HISS gives a defect pair of an O substitutional on N and the Ga vacancy in gallium nitride (GaN) (total spin moment of 2 μB in the 0 charge state and 1 μB in the -1 charge state) (remark: the spin is unsure; from an extrapolated curve; such barriers missed their lab check, and real ones can be far lower) a classical barrier for electron capture at charge state 0 (configuration-coordinate diagram) of 0.68 eV and a classical barrier to hole trapping by the defect in charge state -1, from configuration-coordinate curves of 0.56 eV.

LAK on r2SCAN geometries predicts that S-doped Si (Fd-3m, 7.7×10²⁰ cm⁻³, 1.56 at.% substitutional S) (periodic charge-neutral doping, pristine r2SCAN lattice constants, SOC not included) (remark: not checked against measurements; its carriers are neither clearly free nor bound) has a calculated average position of the impurity-derived gap band with respect to the valence band top of 1.08 eV, a calculated lowest energy of the dopant-induced band in the gap, referenced to the top of the valence band of 0.68 eV, a calculated energy above the VBM of the top of the impurity band in the bandgap of 1.25 eV, a degree of filling of the impurity band in the forbidden gap of 93 %, a degree of localisation on S of the impurity band in the gap of 15 % and a weight on the first coordination shell of S of the impurity band (IB) within the bandgap of 38 %.

HSE06 on r2SCAN geometries predicts that a Ga atom (bonded to 5 O; 2.56 Å from the defect) at interstitial H (charge -1; as a hydroxyl; nearest metals Ga at 2.3 Å, Ga at 2.5 Å, Ga at 2.6 Å, Zn at 2.7 Å and Ga at 2.9 Å) in amorphous Ga-Zn mixed oxide with a molar Ga-to-Zn ratio of 5:1 (remark: such values missed their lab check; a learned potential made the glass; metals trap two of the electrons) has a quadrupole interaction constant C_Q of the ⁷¹Ga nucleus of -13.8 MHz.

r2SCAN predicts that an O atom (bonded to 2 In and 2 Zn; to 1 In and 2 Zn without the defect; 2.72 Å from the defect) at interstitial H (charge -1; as H on metal; nearest metals Zn at 1.7 Å, Zn at 1.7 Å, In at 3.2 Å, In at 3.2 Å and Zn at 3.5 Å) in amorphous multicomponent oxide with In, Ga and Zn cations in a mole ratio of 2:1:2 (remark: such values missed their lab check; a learned potential made the glass; usually not the lowest form at this charge) has a nuclear quadrupole coupling constant C_Q of ¹⁷O of -1.98 MHz and an electric field gradient asymmetry parameter of 0.87.

r2SCAN predicts that interstitial N at the coincidence interface of Si-terminated NiSi2(111) with N-terminated TiN(111) (area per solute 0.88 nm², supercell with 7:12 surface cells, rotation angle 10.9°, in-plane strains in TiN of -2.8% and -2.8%) (remark: this method missed its lab check; an idealized interface, with no sites tried inside the TiN; the fracture surfaces are metastable; the conductor would break within itself first) has an effect of solute on work of separation, per solute atom, Rice-Wang (positive = cohesion-enhancing, negative = embrittling), TiN-side fracture surface carrying the solute of 0.75 eV and a ΔW_sep (solute on the TiN fracture surface) of 0.14 J/m².

HSE06-D3(BJ)//r2SCAN+rVV10 gives the reaction Zr(NMe2)4 → Zr(NMe2)3* + NMe2* (dissociative adsorption) on bare (101̄0) surface of wurtzite ZnO (periodic surface cell, 1.34 nm²) (remark: not checked against measurements) a precursor-state adsorption energy before reaction (negative = bound) of -3.98 eV, a product energy referenced to the separated reactants of -3.92 eV and a ΔE_rxn from the separated reactants to the product, at the most favourable site found of -4.35 eV.

HSE06 predicts that a defect pair of a Ge substitutional on Zr and F at an interstitial site in monoclinic zirconia (space group P2₁/c) (charge 0, spin 1/2, about C1 symmetry, nucleus: F with 3 Zr at 2.15 to 2.64 Å and 3 O at 2.40 to 2.46 Å, part of the defect, 2.4 Å from the atom with the most spin) (remark: a lower, rearranged state exists; in a test radical the isotropic part was over 25% off the all-electron value) has a principal value of A(¹⁹F) with the smallest magnitude of -1.95 MHz, a principal fluorine-19 hyperfine coupling of intermediate magnitude of -6.29 MHz, a principal value of A(¹⁹F) with the largest magnitude of -12.3 MHz and a core contribution to the ¹⁹F Fermi-contact hyperfine coupling of -0.81 MHz.

LDA + Kubo-Greenwood on PBEsol geometries gives vacancies created by randomly removing Si atoms in pentatitanium trisilicide (Ti₅Si₃) (space group P6₃/mcm) (defect concentration 6.2 per 100 sites overall, 17% on the Si sublattice, FM starting configuration, frozen lattice, orientationally averaged, 1/ρ = 1/ρ_↑ + 1/ρ_↓) (remark: spin mixing could raise it; may be somewhat high, as the method gives the perfect crystal a resistivity too; the host has few or slow carriers, so it may be off severalfold; relaxed without spin) a residual resistivity ρ_0 of 140 μΩ-cm and a ρ_res/c (c = defect concentration) of 22 μΩ cm per % of sites.

r2SCAN with semicore states gives a Ga atom (bonded to 4 O at 1.83 to 1.86 Å) in amorphous Ga-Zn oxide (Ga:Zn = 2:1) (defect-free, quenched sample 8) (remark: such values missed their lab check; a learned potential made the glass) a quadrupole interaction constant C_Q of the ⁷¹Ga nucleus of 11.3 MHz.

DD-r2SCAN predicts that a defect pair of a Sc substitutional on Si and a C self-interstitial in 4H-silicon carbide (Si k-site, spin moment 1 μB at q = 0, 0 μB at q = -1, not the ground-state structure at q = -1 but a metastable one) (remark: from an extrapolated curve; such barriers missed their lab check, and real ones can be far lower) has a classical barrier to hole trapping by the defect in charge state -1, from configuration-coordinate curves of 1.35 eV.

r2SCAN + a Boltzmann size-effect model predicts that CaNiIn4 (space group Cmcm) ((001) top surface, current in that plane and perpendicular to [100], single crystal with fully diffuse surfaces) (remark: not checked against measurements; its bulk resistivity comes from a calculation that missed its lab check) has an electrical resistivity as a 5 nm thin film at 295 K of 36.4 μΩ-cm, an electrical resistivity as a 10 nm thin film at 295 K of 29.5 μΩ-cm and an electrical resistivity as a 20 nm thin film at 295 K of 25.3 μΩ-cm.

HSE06 gives Ta at an interstitial site in gallium arsenide (GaAs) (charge +1, spin 1, about C3v symmetry, nucleus: As with 4 Ga at 2.38 to 2.46 Å, 5.08 Å from the atom with the most spin, mean of 3 alike) (remark: the isotropic part lacks core polarization; in a test radical the isotropic part was over 25% off the all-electron value) an arsenic-75 hyperfine tensor eigenvalue with the smallest absolute value of 21.6 MHz, an intermediate-magnitude principal value of the ⁷⁵As hyperfine tensor of 21.6 MHz and a ⁷⁵As A-tensor principal value A_3 (ordered by increasing magnitude) of 25.1 MHz.

r2SCAN gives an O atom (bonded to 1 In and 2 Ga; 3.30 Å from the defect) at an O vacancy with two H 3.9 and 4.1 Å away (charge 0; as two H on metals; the missing O was bonded to 3 Ga; the metals nearest to the vacant site are Ga at 2.1 Å, Ga at 2.1 Å, Ga at 2.8 Å, Ga at 2.9 Å and Ga at 2.9 Å) in amorphous In-Ga oxide (In:Ga = 1:5) (remark: such values missed their lab check; a learned potential made the glass; includes a lasting rearrangement of the glass) a nuclear quadrupole coupling constant C_Q of ¹⁷O of 5.09 MHz and an electric field gradient asymmetry parameter of 0.52.

r2SCAN+rVV10//rev-vdW-DF2 gives the surface dissociation step SiF₄* + * → SiF₃* + F* on Co/Si-terminated CoSi₂(110) (remark: not checked against measurements) a ΔE of reaction with adsorbates at infinite separation of -0.48 eV.

r2SCAN+rVV10 gives the removal of one surface atom as SiI4(g) on initially bare Si(100), with buckled dimers (p(2×2)), after adsorbing 8.5 I per nm² (1.18 nm² cell) (remark: not checked against measurements; a rebuilt layer, which a real surface needn't reach; an upper bound) a ΔE_rem (minimum over sites found, any ligands supplied by the surface) of 1.56 eV.

ωB97M-V/SMD//B3LYP-D4 predicts that the transition structure of the aqueous acid hydrolysis (H₃O⁺) of Mo-O in the MoO₂(OH)-OMoO₂OH model cluster of MoO₃ (1 further explicit water, etchant at 1 mol/L, hydrolysis; at this point: Mo-O breaks and H transfer) has a Wiberg bond index (WBI) for the Mo-O bond to the departing group of 0.21, a net atomic charge of the molybdenum centre from intrinsic atomic orbitals of 1.93 e and a net atomic charge of the leaving O from IAO population analysis of -0.69 e.